Computed values

gaseous Sb(SH), name: (sulfanyl)antimony
functional: ωB97M-V//ωB97X-D3(BJ)
Sb 5p contribution to the orbital occupied by the extra electron at the optimized anion geometry: 96 %
rms radius of the anion orbital holding the extra electron after geometry relaxation: 1.9 Å

gaseous SbHBr2, name: dibromohydridoantimony
functional: ωB97M-V//ωB97X-D3(BJ)
Sb 5p contribution to the orbital occupied by the extra electron at the optimized anion geometry: 80 %
Br 4p contribution to the orbital occupied by the extra electron at the optimized anion geometry: 19 %
rms radius of the anion orbital holding the extra electron after geometry relaxation: 2.0 Å